Experimentally, Pd (fcc, Fm-3m) has a mean surface energy of 2.1 J/m². MEAM (force field) gives the (001) surface of Pd (space group Fm-3m) (21.3 Å film) a surface energy per unit area of 1.73 J/m². MACE-MPA-0 (machine-learned potential) predicts that the (010) surface of monoclinic HfO2 (space group P21/c) (10.3 Å film) has a surface energy per unit area of 2.38 J/m². DFT (r2SCAN) predicts that the (100) surface plane of LaCu2Ge2 (space group I4/mmm) (film thickness 6.4 Å) (remark: doubtful: it includes the strain energy of another functional's geometry) has a surface energy per unit area of 1.45 J/m². Measurements on TiO2 (rutile, P42/mnm) find a mean surface energy of 2.2 J/m² (anhydrous surface). rSCAN predicts that the (100) surface plane of rutile (TiO2) (film thickness 9.2 Å) (remark: doubtful: it includes the strain energy of another functional's geometry) has a surface energy per unit area of 0.97 J/m².